DFT results

At the PET-MAD-S 1.6 (machine-learned potential) level, LaNi$_{2}$PC (space group Cmcm) (remark: without LO-TO splitting) shows a highest zone-center phonon of 772 cm-1.

At the rVV10 level, ordered BCl$_{1.5}$I$_{1.5}$ (space group Pm) (at 1.5 gigapascals) shows a calculated band gap of 2.52 eV.

At the r2SCAN level, Li$_{3}$BiSe$_{3}$S (space group Cm) (remark: without LO-TO splitting) shows a highest zone-center phonon of 391 cm-1.

At the HSE06+D3 level, TeAsI (space group P6$_{3}$mc) (remark: without LO-TO splitting) shows a highest zone-center phonon of 231 cm-1.

At the HSE06 level, monoclinic barium bismuth oxide (space group C2/m) ((001)-plane biaxial strain: -1%) shows a calculated smallest direct gap of 1.782 eV.

At the LDA (VWN) level, Rh3Zn (space group Pm-3m) shows a density of states within about 0.2 eV of the Fermi level of 1.160 states/eV per atom and a mean Fermi velocity of 3.271 10⁵ m/s.

According to HSE06, ordered Sn$_{1.5}$Si$_{1.5}$N$_{4}$ (space group R-3m) has a calculated band gap of 2.82 eV.

According to r2SCAN+D3(BJ), ordered KNa$_{0.5}$Li$_{0.5}$S$_{0.5}$Se$_{0.5}$ (space group Pmm2) ((100)-plane biaxial strain: -0.5%) has a static dielectric constant of 8.5.

According to PBEsol, ZnMoN$_{2}$ (space group P6$_{3}$/mmc) has a static dielectric constant of 32.7.

At the PBEsol level, BeZn3SeTe2S (space group Pmm2) shows a hole mass (harmonic mean over directions) of 0.251 m_e, a shear modulus (Hill average) of 30.96 GPa, a Young's modulus (Hill average) of 79.60 GPa, a highest zone-centre vibration of the computed cell of 483.4 cm⁻¹, an energy of mixing from BeZn3SeTe3 and BeZn3SeS3 in the Pmm2 structure of 33.22 meV/atom and a Poisson's ratio (Hill average) of 0.285.

At the r2SCAN level, Ba2FeInO6 (space group Fm-3m) (remark: not the ground state; doubtful: two programs disagree under PBEsol) shows a largest spin moment on one atom of 2.548 μB.

At the r2SCAN+D3(BJ)-ATM level, Br4LiNaSr (space group Cm, monoclinic) shows a formation energy of -2.17 eV/atom.